Formula; Symmetry; Functional; Remark; Formation energy [eV/atom]
Y2C electride; R-3m; HSE06; doubtful: it includes the strain energy of another functional's geometry; -0.42